Calculated properties

orthorhombic As2 Mg1 Si1(010) (space group Pna2<sub>1</sub>), 4.2 Å thick film | DFT-PBE | surface energy σ 0.5 J/m2
orthorhombic Ge1 Si1 W1(100) (space group Ibam), 8.0 Å thick film | DFT (LDA) (remark: doubtful: it includes the strain energy of another functional's geometry) | surface energy σ 2.3 J/m2
Ruddlesden–Popper LiLaTiO<sub>4</sub>(100), 3.8 Å thick film | PET-OMAD-S (machine-learned potential) | surface energy σ 0.7 J/m2
zinc-blende CdS(110) (space group F-43m), 18.5 Å thick film | Stillinger-Weber (force field) | surface energy σ 0.9 J/m2
TiAl2 (space group Cmcm), (001) surface, 5.6 Å film | DFT (r2SCAN) (remark: doubtful: it includes the strain energy of another functional's geometry) | surface energy σ 1.8 J/m2
L12 PtNi3 (space group Pm-3m), (111) surface, 4.2 Å film | DFT-PBE | surface energy σ 1.8 J/m2
tetragonal Mo1 N1 Ta1(100) (space group P4/nmm), 7.7 Å thick film | DFT-PBE | surface energy σ 3.1 J/m2
chalcopyrite AgInSe<sub>2</sub>(110), 10.9 Å thick film | DFT (r2SCAN) | surface energy σ 0.3 J/m2
orthorhombic As2 In3 P1(010) (space group Imm2), 19.0 Å thick film | DFT (LDA) | surface energy σ 0.7 J/m2
PdNiGe2 (space group Pmn21), (100) surface, 7.0 Å film | DFT-PBEsol | surface energy σ 1.5 J/m2
C14 ScMn<sub>2</sub>(10-10), 12.6 Å thick film | RPBE (remark: doubtful: it includes the strain energy of another functional's geometry) | surface energy σ 2.0 J/m2
rhombohedral Pd1 Zn1(11-20) (space group R-3m), 5.7 Å thick film | SevenNet-l3i5 (machine-learned potential) | surface energy σ 1.5 J/m2
TaNbC2 (space group R-3m), (10-10) surface, 3.6 Å film | DFT-PBEsol | surface energy σ 3.1 J/m2
rhombohedral Cd1 Pb4 S1 Te4(11-20) (space group R3m), 4.4 Å thick film | PET-OMat-S (machine-learned potential) | surface energy σ 0.1 J/m2
wurtzite ZnTe(11-20), 8.6 Å thick film | AM05 | surface energy σ 0.3 J/m2; vs experiment: ZnTe (F-43m): surface energy = 0.56 J/m² ((110) face, fracture energy, fracture experiments)
monoclinic C1 N1 Nb1 Ta1(010) (space group Cm), 7.5 Å thick film | DFT (r2SCAN) (remark: doubtful: it includes the strain energy of another functional's geometry) | surface energy σ 2.9 J/m2